First-principles data

At the optB88-vdW//rev-vdW-DF2 level, the dissociation of adsorbed CH₃CH₂OH into adsorbed CH₂CH₂OH and H on Rh(111) at an EtCp precoverage of 1.9 nm⁻² (simulation cell of 1.57 nm² in the surface plane) (remark: the same calculation in rev-vdW-DF2 missed its lab check on clean surfaces' barriers; it binds differently on the clean surface; the clean surface's cell may differ in width) shows a transition-state destabilization relative to the clean surface, both energies referenced to the gas (positive = less stable) of 0.25 eV.
According to rev-vdW-DF2, the reaction chd* → cyclo[CH2CHCHCHCHCH]* + H* on Ru(0001) precovered with 1.3 dmpd per nm² (1.59 nm² cell, chd: 1,3-cyclohexadiene, dmpd: 2,4-dimethylpentadienyl) (remark: this method missed its lab check on clean surfaces' barriers; the clean surface's cell may differ in width) has a transition-state destabilization relative to the clean surface, both energies referenced to the gas (positive = less stable) of 0.48 eV.